amorphous form of InGaZnO₄, In atom (neighbours O at 2.00, 2.11, 2.17, 2.24 and 2.25 Å; nearest metal Ga at 3.09 Å; 2.81 Å from the defect) at interstitial H (charge +1; as a hydroxyl; nearest metals Zn at 2.4 Å, Ga at 2.5 Å, In at 2.8 Å, In at 2.9 Å and Zn at 2.9 Å) by HSE06 ΔSCF on r2SCAN geometries (remark: not checked against measurements; a learned potential made the glass; includes a lasting rearrangement of the glass; without the cell's charged background, about 0.2 eV higher per unit of positive charge) => In 3d core-level binding energy shift relative to the In average in the defect-free film 0.23 eV
amorphous InGaZnO_x (In/Ga/Zn molar ratio 4/2/3), In atom (neighbours O at 2.16, 2.17, 2.20, 2.25 and 2.26 Å; H at 1.86 Å; nearest metal In at 3.16 Å; 1.86 Å from the defect) at interstitial H (charge -1; as H on metal; nearest metals In at 1.9 Å, In at 2.1 Å, In at 3.0 Å, Zn at 3.3 Å and Ga at 3.6 Å) by HSE06 ΔSCF on r2SCAN geometries (remark: not checked against measurements; a learned potential made the glass; usually not the lowest form at this charge; without the cell's charged background, about 0.2 eV higher per unit of positive charge) => In 3d core-level binding energy shift relative to the In average in the defect-free film -0.46 eV
amorphous In-Ga mixed oxide with a molar In-to-Ga ratio of 1:1, In atom (neighbours O at 2.09, 2.10, 2.11, 2.28 and 2.36 Å; nearest metal Ga at 2.81 Å; 2.66 Å from the defect) at interstitial H (charge +1; as a hydroxyl; nearest metals In at 2.7 Å, In at 2.7 Å, Ga at 2.8 Å, In at 2.8 Å and In at 2.9 Å) by HSE06 ΔSCF on r2SCAN geometries (remark: not checked against measurements; a learned potential made the glass; includes a lasting rearrangement of the glass; without the cell's charged background, about 0.2 eV higher per unit of positive charge) => In 3d core-level binding energy shift relative to the In average in the defect-free film 0.40 eV
bixbyite In2O3 [Ia-3], vacancy of In next to interstitial H, charge -2, on the In site with 6 O at 2.13 to 2.23 Å, atom: In with 6 O at 2.08 to 2.26 Å, 3.3 Å from the defect by r2SCAN ΔSCF (remark: such values missed their lab check, which had only other elements) => ΔEB(In 3d) relative to the same site in the perfect lattice -1.00 eV, In 3d core-level binding energy shift relative to the average over In sites in the perfect crystal -1.04 eV, initial-state contribution to the In 3d core-level shift relative to the same site in the perfect crystal -1.01 eV, final-state relaxation contribution to the In 3d BE shift from the perfect-lattice value at the same site 0.01 eV
amorphous InGaZnO_x (In/Ga/Zn molar ratio 2/1/1), In atom (with a share of the trapped electrons; neighbours O at 2.08, 2.23, 2.24 and 2.28 Å; nearest metal In at 2.78 Å; 2.01 Å from the defect) at an O vacancy holding one H (charge -1; as H on metal; the missing O was bonded to 3 In and 1 Zn; nearest metals In at 2.0 Å, In at 2.1 Å, Zn at 2.3 Å, In at 2.5 Å and Zn at 3.3 Å) by LAK ΔSCF on r2SCAN geometries (remark: not checked against measurements; a learned potential made the glass; it may ionize in a larger cell; metals trap two of the electrons, and in HSE06 such forms are almost never as stable as charge +1; includes a lasting rearrangement of the glass; without the cell's charged background, about 0.2 eV higher per unit of positive charge) => In 3d core-level binding energy shift relative to the In average in the defect-free film -0.43 eV
amorphous In-Ga-Zn oxide (In:Ga:Zn = 2:1:2), In atom (neighbours O at 2.03, 2.05, 2.12, 2.23 and 2.43 Å; nearest metal Zn at 3.15 Å; 2.76 Å from the defect) at interstitial H (charge +1; as a hydroxyl; nearest metals Zn at 2.4 Å, Zn at 2.5 Å, In at 2.8 Å, Ga at 3.0 Å and In at 3.1 Å) by LAK ΔSCF on r2SCAN geometries (remark: not checked against measurements; a learned potential made the glass; without the cell's charged background, about 0.2 eV higher per unit of positive charge) => In 3d core-level binding energy shift relative to the In average in the defect-free film 0.45 eV
a-Al₂O₃-coated a-In₃GaZn₂O₈, In atom (bonded to 6 O at 2.12 to 2.28 Å; 6.6 Å into the amorphous In3GaZn2O8 from the interface) in a stack by PBEsol ΔSCF on HSE06 geometries (remark: atoms' shifts narrowly missed their lab check; one small model of the interface) => In 3d chemical shift from the average binding energy in the bulk-like region of the amorphous In₃GaZn₂O₈ -0.31 eV, initial-state component of the indium 3d chemical shift from the mean peak position inside the amorphous In₃GaZn₂O₈ -0.33 eV, electronic relaxation contribution to the In 3d BE shift from the average over interior indium atoms of the amorphous In₃GaZn₂O₈ 0.02 eV
amorphous InGaZnO_x (In/Ga/Zn molar ratio 1/4/1), In atom (with a share of the trapped electrons; neighbours O at 2.13, 2.18, 2.20 and 2.26 Å; nearest metal Ga at 2.65 Å; 4.54 Å from the defect) at interstitial H (charge -1; as a hydroxyl; nearest metals Ga at 2.4 Å, In at 2.4 Å, Ga at 2.6 Å, Ga at 2.7 Å and Ga at 3.3 Å) by LAK ΔSCF on r2SCAN geometries (remark: not checked against measurements; a learned potential made the glass; metals trap two of the electrons, and in HSE06 such forms are almost never as stable as charge +1; includes a lasting rearrangement of the glass; without the cell's charged background, about 0.2 eV higher per unit of positive charge) => In 3d core-level binding energy shift relative to the In average in the defect-free film -0.60 eV